compound & symmetry & system & functional & remark & result \\
\hline
O$_{7}$TaY$_{3}$ & #63 & (001) plane strained biaxially by +1% & DFT-PBE & - & calculated E$_{g}$ (direct) 3.566 eV \\
MoTiCr2N4 & P2/m & on the lattice of HfTiCr2N4 & LDA (VWN) & - & magnetic moment per atom 0.48 μB per atom \\
GaS & - & sheet & DFT-PBE & - & VBM depth below vacuum 6.27 eV \\
Ag$_{5}$MgP & #123 & - & PET-OMat-S (machine-learned potential) & without LO-TO splitting & highest optical phonon frequency at Γ 211 cm^-1 \\